Computed values

Crystal & Case & Functional & Remark & Typical Al–Al nearest-neighbor distance [Å] & Typical distance from Al to its nearest Co neighbor [Å] & Typical Co–Co nearest-neighbor distance [Å] \\
\hline
non-crystalline CoAl & melt-quenched, begun with parallel moments & GGA-PBEsol & a learned potential made the glass & 2.61 & 2.36 & 2.41 \\